First-principles data

Within rev-vdW-DF2, I-substituted CoSi2(111) (Si-terminated, one Si → I, site depth 4.5 Å) is found to have a height h of I above the top atoms of the bare surface of -4.47 angstrom, an off-site displacement of I of 0.07 angstrom, a nearest I–Co separation of 2.41 angstrom, a nearest I–Si separation of 2.82 angstrom, a Bader charge of the iodine atom of -0.03 e and a greatest distance moved by a host atom of 0.35 angstrom. Within rev-vdW-DF2, I-substituted NbSi2(10-12) (Si-terminated, one Si → I, site depth 1.9 Å) (remark: metastable, as a structure with a displaced host atom lies over 1 eV lower) is found to have a height h of I above the top atoms of the bare surface of -1.49 angstrom, an off-site displacement of I of 0.44 angstrom, a nearest I–Nb separation of 2.63 angstrom, a nearest I–Si separation of 2.81 angstrom, a Bader charge of the iodine atom of -0.50 e and a greatest distance moved by a host atom of 1.06 angstrom. Within rev-vdW-DF2, I in place of one Si atom in the top plane of the Si-terminated ZrSi2(021) surface (axes c < a < b, I relaxes off the site) is found to have a height h of I above the top atoms of the bare surface of 1.28 angstrom, an off-site displacement of I of 2.09 angstrom, a nearest I–Zr separation of 2.96 angstrom, a Bader charge of the iodine atom of -0.54 e and a greatest distance moved by a host atom of 0.21 angstrom.